Calculated properties

Crystal & Case & Method & Result \\
\hline
NiCp(NO) adsorbed on Al/Ni-terminated NiAl(110) precovered with 2.1 CH3CH(CH2)CH3 per nm² & periodic surface cell of 0.94 square nanometres & rev-vdW-DF2 & d$_{max}$(C-C) within the adsorbate 1.44 Å; Ni–N bond distance in the adsorbate 1.85 Å; N–O bond distance in the adsorbate 1.43 Å \\
Hf(N(CH3)2)Cp(NH) adsorbed on Hf/N-terminated HfN(100) & - & rev-vdW-DF2 & d$_{max}$(C-C) within the adsorbate 1.43 Å \\